DFT results

DFT-PBEsol gives Ni2FeMnP2 (space group Pmn2_1, #31) ((001) plane strained biaxially by +2%) a distance from manganese to the furthest atom in its first coordination sphere of 2.394 Å and a lattice strain perpendicular to the (001) planes of -1.625 %.

DFT-PBEsol gives MoMn (space group Cmmm) (+1% uniaxial strain along [100]) a distance from manganese to the furthest atom in its first coordination sphere of 3.101 Å and an average lateral strain of -0.372 %.

DFT-PBEsol gives MnBi2Se4 (space group C2/m) (-1% biaxial strain in the (001) plane) a distance from manganese to the furthest atom in its first coordination sphere of 2.699 Å and a lattice strain perpendicular to the (001) planes of 1.056 %.

DFT-PBE predicts that MnCoF4 (space group Cmm2) (+1.6% uniaxial strain along [010]) has a distance from manganese to the furthest atom in its first coordination sphere of 2.150 Å and an average lateral strain of -0.295 %.

DFT (r2SCAN) gives MnCs2Te2 (space group Ibam, #72) (-1.5% [010] uniaxial strain) a distance from manganese to the furthest atom in its first coordination sphere of 2.782 Å and an average lateral strain of 0.359 %.

DFT-PBEsol gives CoMnSb4 (space group P2/m, #10) (+1% [100] uniaxial strain) a distance from manganese to the furthest atom in its first coordination sphere of 2.610 Å and an average lateral strain of -0.430 %.

DFT-PBE gives Co2Fe2Mn (space group Fmmm, #69) a distance from manganese to the furthest atom in its first coordination sphere of 2.446 Å.

DFT-PBEsol predicts that CoMnB4 (space group Pmm2, #25) ((001) plane strained biaxially by +2.4%) has a distance from manganese to the furthest atom in its first coordination sphere of 2.116 Å and a lattice strain perpendicular to the (001) planes of -0.708 %.

DFT-PBEsol gives Fe5Mn (space group P2/m, #10) ((010) plane strained biaxially by +0.5%) a distance from manganese to the furthest atom in its first coordination sphere of 2.417 Å and a lattice strain perpendicular to the (010) planes of -0.361 %.

DFT-PBEsol predicts that Fe3Mn2 (space group Fmmm, #69) (-2.4% [010] uniaxial strain) has a distance from manganese to the furthest atom in its first coordination sphere of 2.433 Å and an average lateral strain of 0.845 %.

DFT (LDA) predicts that thortveitite-type Mn2P2O7 (space group C2/m) (-1% biaxial strain in the (100) plane) has a distance from manganese to the furthest atom in its first coordination sphere of 2.243 Å and a lattice strain perpendicular to the (100) planes of 0.837 %.

DFT-PBEsol predicts that NiPdCoMn (space group Pmm2, #25) ((001) plane strained biaxially by +1.5%) has a distance from manganese to the furthest atom in its first coordination sphere of 2.741 Å and a lattice strain perpendicular to the (001) planes of -0.982 %.